| Compound | Space group | Functional | Result |
|---|---|---|---|
| Pd9ZnAl2 | P4/mmm | r²SCAN | mean Bader basin volume (Pd) 16.5 Å³; mean Bader basin volume (Zn) 11.3 Å³; mean Bader basin volume (Al) 7.0 Å³ |
| tetragonal Tc2ThSi2 | I4/mmm | r²SCAN | mean Bader basin volume (Th) 21.4 Å³; mean Bader basin volume (Tc) 18.4 Å³; mean Bader basin volume (Si) 15.4 Å³ |
| monoclinic MnLi3SbO6 | C2 | r²SCAN+U | mean Bader basin volume (Li) 3.1 Å³; mean Bader basin volume (Mn) 6.6 Å³; mean Bader basin volume (Sb) 8.9 Å³; mean Bader basin volume (O) 14.2 Å³ |
| orthorhombic VTa2Sb | Ama2 | r²SCAN | mean Bader basin volume (Ta) 17.1 Å³; mean Bader basin volume (V) 12.3 Å³; mean Bader basin volume (Sb) 22.4 Å³ |
| tetragonal Pd9Ti2Sb | P4/mmm | r²SCAN | mean Bader basin volume (Ti) 9.6 Å³; mean Bader basin volume (Pd) 16.3 Å³; mean Bader basin volume (Sb) 17.6 Å³ |
| rhombohedral SnIn4CaSe8 | R3m | r²SCAN+rVV10 | mean Bader basin volume (Ca) 15.9 Å³; mean Bader basin volume (In) 19.1 Å³; mean Bader basin volume (Sn) 21.9 Å³; mean Bader basin volume (Se) 35.2 Å³ |
| tetragonal MnRb3H5 | I4/mcm | r²SCAN | mean Bader basin volume (Rb) 29.7 Å³; mean Bader basin volume (Mn) 18.4 Å³; mean Bader basin volume (H) 16.2 Å³ |
| cubic Al3InP4 | P-43m | r²SCAN | mean Bader basin volume (In) 20.4 Å³; mean Bader basin volume (Al) 6.5 Å³; mean Bader basin volume (P) 33.5 Å³ |
| triclinic ZnCu4Ni7 | P-1 | r²SCAN | mean Bader basin volume (Ni) 11.1 Å³; mean Bader basin volume (Cu) 10.8 Å³; mean Bader basin volume (Zn) 10.5 Å³ |
| monoclinic PtY4PSe2 | P2/m | r²SCAN | mean Bader basin volume (Y) 15.5 Å³; mean Bader basin volume (Pt) 34.2 Å³; mean Bader basin volume (P) 31.1 Å³; mean Bader basin volume (Se) 32.5 Å³ |
| trigonal IrNiLaO6 | P312 | r²SCAN+U | mean Bader basin volume (La) 19.1 Å³; mean Bader basin volume (Ni) 7.5 Å³; mean Bader basin volume (Ir) 10.6 Å³; mean Bader basin volume (O) 13.3 Å³ |
| orthorhombic PtSr3Ba | Pmn21 | r²SCAN+rVV10 | mean Bader basin volume (Ba) 46.1 Å³; mean Bader basin volume (Sr) 42.3 Å³; mean Bader basin volume (Pt) 58.4 Å³ |